DFT results

| crystal | theory | log10 hole carrier concentration (cm-3) | supersaturation of the dopant [eV] |
|---|---|---|---|
| InSe, doped with 10^15.2 cm⁻³ Cd, grown at 300 °C with anion share 1 | HSE06 defect energies in mass action | 15.17 | 0.207 |